DFT results

Task: estimate the PBEsol ΔSCF on r2SCAN+rVV10 geometries result for a surface Ni atom (bonded to 4 Si, and to Cl of the adsorbate; 0.2 Å above the adsorbate-free surface's top heavy atom) beside intact adsorbed AlMeCl2 on bare NiSi (010) substrate (Pnma axes, b < a, c) (surface coverage 0.89 nm⁻²) (remark: its lab check passed, but had no case like this; the thin slab distorts; the surface is metastable, as it has a lower form; its calibration, in a metal, may not carry over; at best metastable, as a reacted form is lower).
Answer: Ni 2p3/2 core-level binding energy relative to E$_F$ (calibrated against one experimental peak) 852.85 eV

Q: What does HSE06 on r2SCAN geometries give for an O atom (bonded to 1 In and 2 Ga; 2.91 Å from the defect) at an O vacancy (charge +2; the missing O was bonded to 1 Ga and 2 Zn; nearest metals Ga at 2.2 Å, Zn at 2.4 Å, Zn at 2.6 Å, Ga at 3.2 Å and Ga at 3.5 Å) in a-In–Ga–Zn–O with cation ratio In:Ga:Zn = 1:4:1 (remark: such values missed their lab check; a learned potential made the glass; includes a lasting rearrangement of the glass)?
A: The ¹⁷O quadrupolar coupling constant C_Q is 5.27 MHz.